At the DFT-PBEsol level, Cu/Al(111) (single adatom, 3% biaxial compression) (remark: not checked against measurements) shows an activation energy for adatom hopping along the easiest direction of 0.024 eV and an energy barrier for the exchange mechanism with a surface atom of 0.512 eV. According to r²SCAN+rVV10, one Mo adatom on strained Pt(111) (ε_xx = ε_yy = +3%) (remark: not checked against measurements; the slab's magnetism may be an artefact) has an activation energy for adatom hopping along the easiest direction of 0.662 eV. According to DFT-PBEsol, a single Ta adatom on 1L-MoSe₂ (remark: the same calculation in r2SCAN+rVV10 missed its lab check on barriers; a closer site of lower spin may have been missed; the adatom is metastable, as it's lower once it enters or rearranges the surface; it may sink or react before it hops) has an activation energy for adatom hopping along the easiest direction of 0.792 eV. At the RPBE level, a single Ni adatom on Ir(110) (remark: the same calculation in r2SCAN+rVV10 missed its lab check on barriers) shows an activation energy for adatom hopping along the easiest direction of 0.656 eV, a hopping diffusion barrier along the second easiest direction of 1.132 eV and an energy barrier for the exchange mechanism with a surface atom of 1.177 eV. At the DFT-PBEsol level, a single Ti adatom on Cu(110) under 3% of biaxial tension (remark: not checked against measurements; the adatom is metastable, as it's lower once it enters or rearranges the surface) shows an activation energy for adatom hopping along the easiest direction of 0.103 eV, a hopping diffusion barrier along the second easiest direction of 1.476 eV and an energy barrier for the exchange mechanism with a surface atom of 0.062 eV. At the r²SCAN+rVV10 level, a single tungsten atom on the (100) face of silver (remark: this method missed its lab check on barriers) shows an activation energy for adatom hopping along the easiest direction of 0.618 eV and an energy barrier for the exchange mechanism with a surface atom of 0.496 eV. At the r²SCAN+rVV10 level, an isolated Ir atom on the clean (101̄0) surface of wurtzite-phase ZnO (remark: this method missed its lab check on barriers; the adatom is metastable, as it's lower once it enters or rearranges the surface; it may sink or react before it hops; assumes that the spin changes freely along the path) shows an activation energy for adatom hopping along the easiest direction of 0.393 eV and a hopping diffusion barrier along the second easiest direction of 1.278 eV. At the DFT-PBEsol level, a single iron atom on the (100) face of tungsten (remark: the same calculation in r2SCAN+rVV10 missed its lab check on barriers) shows an activation energy for adatom hopping along the easiest direction of 1.280 eV and a hopping diffusion barrier along the second easiest direction of 1.429 eV. At the HSE06//r²SCAN+rVV10 level, a single F adatom on bare rutile TiO2(110) (remark: the same calculation in r2SCAN+rVV10 missed its lab check on barriers; it may desorb before it hops; the program warned about an electronic state; may depend on the cell and k-mesh; depends on the slab's thickness) shows an activation energy for adatom hopping along the easiest direction of 1.482 eV and a hopping diffusion barrier along the second easiest direction of 2.629 eV.